DFT results

At the DFT (PBEsol) level, trigonal B3N2P [P3m1, No. 156] shows an enthalpy of formation of -0.62 eV atom⁻¹. According to HSE06 hybrid DFT, trigonal AlGa2In3Sb6 [P3m1, No. 156] (remark: doubtful: the step to a band edge, which was taken from another method's bands, may not hold here) has a calculated energy band gap of 0.16 eV. According to DFT (PBE), rhombohedral Pt2Ni3Fe5 [R-3m, No. 166] has an average volume per atom of 12.8 Å³ per atom. At the AM05 level, hexagonal SnIn3Pd8 [P-6m2, No. 187] (under 12 GPa pressure) shows an electronic density of states near the Fermi level (within about 0.4 eV) of 0.357 states/eV per atom.